Calculated properties

| crystal | case | method | greatest force pulling the NH2 back [eV/Å] | rise of the NH2 at the greatest force [Å] | angle of its flight from the normal (as the NH2 comes clear) [degrees] | kinetic energy of its lateral motion (as the NH2 comes clear) [eV] | kinetic energy of its rotation and vibration (as the NH2 comes clear) [eV] | kinetic energy of the slab (as the NH2 comes clear) [eV] |
|---|---|---|---|---|---|---|---|---|
| AlN(10-10), with one NH2 on each top Al and one H on each top N | recoil ejection of NH2 from the surface, kick along the outward normal to the group NH2 as a whole, which has 1 N-Al bond to the surface and whose N lies 0.77 Å below the highest atom, 0.93 nm² cell at 0 K, one trajectory after a recoil of 5.448 eV | r2SCAN molecular dynamics | 3.30 | 0.53 | 18 | 0.05 | 0.05 | 0.31 |